Calculated properties

Calculations on Sn substituting for Ti in a sheet of TiZrTaSe6 (1 in 4) with HSE (remark: doubtful: it includes the strain energy of another functional's geometry) yield a substitution energy of 2.88 eV. With PET-MAD-S 1.6 (machine-learned potential), we obtain for orthorhombic La6Ag5Al [Cmmm, No. 65] (remark: without LO-TO splitting) a highest zone-center phonon of 204 cm⁻¹. Calculations on a Cd-for-Ti substitution (next to 9 Pd and 5 Ti) in tetragonal Ti3Pd5 [P4/mmm, No. 123] (dopant: Cd, 16.7%) with EV93 yield a density of states within about 0.4 eV of the Fermi level of 0.704 states/eV per atom. Calculations on rhombohedral BaNi4O8 [R-3m, No. 166] with HSE yield a largest spin moment on one atom of 1.726 μB. Calculations on monoclinic AgMnBr3 (110) [C2/m, No. 12] (11.5 Å thick layer) with SOGGA (remark: doubtful: it includes the strain energy of another functional's geometry) yield a surface energy of 0.15 J/m². With r2SCAN+SOC, we obtain for a Ge-for-Sn substitution in tetragonal Hf4NiSn [P4/mcc, No. 124] (site fraction 1/4) (remark: doubtful: it includes the strain energy of another functional's geometry) a substitution energy of -1.03 eV. Calculations on trigonal Mo2Zn [P-3m1, No. 164] with MS1 (remark: doubtful: it includes the strain energy of another functional's geometry) yield a formation energy of 0.09 eV per atom. Calculations on TaNbPd6 [P-6m2] with LAK yield a density of states within about 0.4 eV of the Fermi level of 0.507 states/eV per atom and an energy of mixing from NbPd3 and TaPd3 in the P63/mmc structure of -1.301 meV/atom.